{"compound": "Cr2Mn3Al intermetallic", "space_group": "P4/mmm", "method": "PBEsol", "E_form [eV atom⁻¹]": -0.16}